{"formula": "Al(CH3CH(CH2)CH3)Br adsorbed on Al/Sc-terminated Al3Sc(111)", "xc": "rev-vdW-DF2", "shortest bond from adsorbate Al to surface Al [Å]": 2.63, "minimum adsorbate–surface Al–Sc distance [Å]": 3.03, "minimum adsorbate–surface Br–Sc distance [Å]": 2.77, "Al-Br bond length of the adsorbed species [Å]": 2.48, "Al-C bond length of the adsorbed species [Å]": 1.99, "largest C-C bond length inside the adsorbate [Å]": 1.54}
{"formula": "Al(N(CH3)2)2 adsorbed on Al-terminated RuAl(100)", "xc": "rev-vdW-DF2", "shortest bond from adsorbate Al to surface Al [Å]": 2.46, "minimum adsorbate–surface Al–Ru distance [Å]": 2.58, "minimum adsorbate–surface N–Al distance [Å]": 2.11, "Al-N bond length of the adsorbed species [Å]": 1.95, "longest intra-adsorbate C-N bond length [Å]": 1.48}
{"formula": "adsorbed Al(CH3)2Cl2 on Al-terminated θ-CuAl2(001)", "xc": "rev-vdW-DF2", "remark": "some starts fell apart, so it may be short-lived", "shortest bond from adsorbate Al to surface Al [Å]": 2.86, "minimum adsorbate–surface Cl–Al distance [Å]": 2.26, "Al-C bond length of the adsorbed species [Å]": 1.99, "Al-Cl bond length of the adsorbed species [Å]": 2.58}
{"formula": "Al(CH3CH(CH2)CH3)2(CH3CH(CH3)O) adsorbed on Al-terminated γ-TiAl(110)", "xc": "rev-vdW-DF2", "remark": "some starts fell apart, so it may be short-lived", "shortest bond from adsorbate Al to surface Al [Å]": 2.67, "minimum adsorbate–surface Al–Ti distance [Å]": 2.95, "minimum adsorbate–surface C–Al distance [Å]": 2.31, "minimum adsorbate–surface O–Al distance [Å]": 1.89, "longest intra-adsorbate Al-C bond length [Å]": 2.18, "largest C-C bond length inside the adsorbate [Å]": 1.55}